{"compound": "CdCu₂Se₃SnTe", "space_group": "Cm, #8", "system": "-1% equibiaxial strain in (010)", "method": "BEEF-vdW", "ΔE vs. the undeformed cell [meV/atom]": 1.443, "mean biaxial stress (tension positive) [GPa]": -0.802}
{"compound": "Cu₂MgSeSiTe₃", "space_group": "Cm, #8", "system": "+1.5% equibiaxial strain in (001)", "method": "BLYP", "ΔE vs. the undeformed cell [meV/atom]": 2.238, "mean biaxial stress (tension positive) [GPa]": 0.837}
{"compound": "Al₃As₅BGa", "space_group": "R3m, #160", "system": "-0.75% equibiaxial strain in (0001)", "method": "PET-OMat-S (machine-learned potential)", "ΔE vs. the undeformed cell [meV/atom]": 1.209, "mean biaxial stress (tension positive) [GPa]": -1.199}
{"compound": "Heusler AlNi₂Ta", "system": "-0.5% equibiaxial strain in (001)", "method": "PET-MAD-S 1.6 (machine-learned potential)", "ΔE vs. the undeformed cell [meV/atom]": 0.336, "mean biaxial stress (tension positive) [GPa]": -0.794}
{"compound": "wurtzite TeZn", "space_group": "P6₃mc, #186", "system": "shear strain of +3.38% between the [0001] and [11̄00] directions", "method": "Stillinger-Weber (force field)", "ΔE vs. the undeformed cell [meV/atom]": 1.887, "shearing stress (τ) [GPa]": 0.637}
{"compound": "W", "space_group": "Pm-3n", "system": "+0.5% uniaxial strain along [110]", "method": "EAM (force field)", "ΔE vs. the undeformed cell [meV/atom]": 0.243, "uniaxial stress (+ tensile, − compressive) [GPa]": 1.063}
{"compound": "ordered Sc₀.₇₅Al₀.₂₅N", "space_group": "Cmmm, #65", "system": "under biaxial strain of -1.5% in the (001) plane, other dimensions fixed", "method": "PET-OMat-S (machine-learned potential)", "ΔE vs. the undeformed cell [meV/atom]": 8.047, "mean biaxial stress (tension positive) [GPa]": -8.147}
{"compound": "scheelite-type O₄ScV", "system": "-1% equibiaxial strain in (110)", "method": "DFT (PBEsol)", "ΔE vs. the undeformed cell [meV/atom]": 0.792, "mean biaxial stress (tension positive) [GPa]": -1.211}
{"compound": "alpha′-Ag₃In", "system": "shear strain of +3.6% between the [110] and [001] directions", "method": "r2SCAN+rVV10", "remark": "doubtful", "ΔE vs. the undeformed cell [meV/atom]": 1.789}
{"compound": "CaMg2Bi2", "space_group": "P-3m1", "system": "+0.75% biaxial strain in the (0001) plane", "method": "vdW-DF3-opt2", "ΔE vs. the undeformed cell [meV/atom]": 0.853, "mean biaxial stress (tension positive) [GPa]": 0.618}
{"compound": "HLiSe", "space_group": "Cc, #9", "system": "uniaxially strained by +1.6% along [001], zero transverse strain", "method": "DFT (PBEsol)", "ΔE vs. the undeformed cell [meV/atom]": 0.453, "uniaxial stress (+ tensile, − compressive) [GPa]": 0.514}
{"compound": "ordered Mg₀.₅Zn₀.₅PbAs₂", "space_group": "I4̄, #82", "system": "under uniaxial strain of +2.4% in the [100] direction", "method": "vdW-DF3-opt1", "ΔE vs. the undeformed cell [meV/atom]": 1.553, "uniaxial stress (+ tensile, − compressive) [GPa]": 0.825}
{"compound": "BiMgRb", "space_group": "P4/nmm, #129", "system": "-2.25% equibiaxial strain in (110)", "method": "mBEEF", "ΔE vs. the undeformed cell [meV/atom]": 5.503, "mean biaxial stress (tension positive) [GPa]": -1.090}
{"compound": "AgSc2AsSe2", "space_group": "I-4m2", "system": "+1% uniaxial strain along [100]", "method": "DFT (PBEsol)", "ΔE vs. the undeformed cell [meV/atom]": 0.191, "uniaxial stress (+ tensile, − compressive) [GPa]": 0.225}
{"compound": "trigonal Se", "space_group": "P3121", "system": "+4.5% biaxial strain in the (0001) plane, other dimensions held", "method": "DFT (LDA)", "remark": "doubtful: it relaxed to a cell whose proportions differ from the given one's by over 8%", "ΔE vs. the undeformed cell [meV/atom]": 13.43, "mean biaxial stress (tension positive) [GPa]": 2.113}
{"compound": "BrCl₃CsOV", "space_group": "P1, #1", "system": "+1% equibiaxial strain in (100)", "method": "DFT (PBEsol)", "ΔE vs. the undeformed cell [meV/atom]": 0.183, "mean biaxial stress (tension positive) [GPa]": 0.105}
{"compound": "Ba₂Br₂CN₂", "space_group": "C2/m, #12", "system": "-1% equibiaxial strain in (001)", "method": "DFT (PBEsol)", "ΔE vs. the undeformed cell [meV/atom]": 0.713, "mean biaxial stress (tension positive) [GPa]": -0.447}
{"compound": "ordered Ac₂Se₁.₅S₀.₅Te", "space_group": "Cm, #8", "system": "under uniaxial strain of -0.5% in the [010] direction", "method": "PET-MAD-S 1.6 (machine-learned potential)", "ΔE vs. the undeformed cell [meV/atom]": 0.010, "uniaxial stress (+ tensile, − compressive) [GPa]": -0.054}
{"compound": "cinnabar (HgS)", "space_group": "P3₂21, #154", "system": "+0.8% equibiaxial strain in (112̄0)", "method": "PBEsol+D3", "ΔE vs. the undeformed cell [meV/atom]": 0.935, "mean biaxial stress (tension positive) [GPa]": 0.905}
{"compound": "AuCNb₂", "space_group": "R3̄m, #166", "system": "under biaxial strain of +1.5% in the (101̄0) plane, other dimensions fixed", "method": "MACE-MPA-0 (machine-learned potential)", "ΔE vs. the undeformed cell [meV/atom]": 6.252, "mean biaxial stress (tension positive) [GPa]": 4.201}
{"compound": "hexagonal close-packed Ru", "system": "under uniaxial strain of -1.5% in the [0001] direction", "method": "GFN1-xTB (tight binding)", "ΔE vs. the undeformed cell [meV/atom]": 4.139, "uniaxial stress (+ tensile, − compressive) [GPa]": -6.647}
{"compound": "AlMnSn", "space_group": "Pnma, #62", "system": "under biaxial strain of +1.6% in the (001) plane, other dimensions fixed", "method": "PET-OMat-S (machine-learned potential)", "ΔE vs. the undeformed cell [meV/atom]": 5.833, "mean biaxial stress (tension positive) [GPa]": 3.927}
{"compound": "cuprite Cu₂O", "system": "+1% equibiaxial strain in (110)", "method": "PBEsol+U", "ΔE vs. the undeformed cell [meV/atom]": 0.258, "mean biaxial stress (tension positive) [GPa]": 0.361}
{"compound": "ordered In₀.₂₅Ga₀.₂₅Al₀.₅P₀.₅Sb₀.₅", "space_group": "P2, #3", "system": "+2.4% equibiaxial strain in (001)", "method": "PET-OMat-S (machine-learned potential)", "ΔE vs. the undeformed cell [meV/atom]": 7.679, "mean biaxial stress (tension positive) [GPa]": 1.877}